Computed values

HfPt3S3Se5 (Pm) was studied in LDA (remark: doubtful: it includes the strain energy of another functional's geometry), where its formation energy equals -0.6 eV/atom.
tetragonal PbHgCs2Se4 (I-4) was studied in PET-OMAD-S (machine-learned potential), where its formation energy equals -0.6 eV/atom.
triclinic Sc2Hg2Au2TeS5 (P1) was studied in BEEF-vdW (remark: doubtful: it includes the strain energy of another functional's geometry), where its formation energy equals -0.7 eV/atom.
orthorhombic HfCd2O4 (Cmmm) was studied in PBEsol, where its formation energy equals -2.0 eV/atom.
LaHfTaO6 (P42nm) was studied in BLYP (remark: doubtful: it includes the strain energy of another functional's geometry), where its formation energy equals -3.4 eV/atom.
Within r2SCAN+D4, La2S2BrI (Pmm2) is found to have a formation energy of -2.4 eV/atom.
orthorhombic Al4NP2As (Amm2) was studied in PET-OMAD-S (machine-learned potential), where its formation energy equals -0.5 eV/atom.
Within r2SCAN+SOC, Pt3Zn2Sb (P-3m1) is found to have a formation energy of -0.3 eV/atom.